Calculated properties

compound & space group & case & method & result \\
\hline
Se4 Sn1 Zr1 & P2/m & ultrathin sheet, 2 ML & PBE+D3(BJ) & energy of cleavage 0.42 J/m2 \\
C1 N1 Nb1 Ta1 & R3m & neutral Nb vacancy defect ($\mathrm{Vac_{Nb}}$), vs. pure elements, 28 atoms/cell & r2SCAN & formation enthalpy 1.84 eV \\
C1 N1 Nb1 V1 & P3m1 & - & rev-vdW-DF2 & N(E) within ~0.4 eV of E$_F$ 0.506 states/eV per atom \\
Cu(001) surface & - & 10.9 Å thick film & PBEsol & N(E) within ~0.2 eV of E$_F$ 0.305 states/eV per atom \\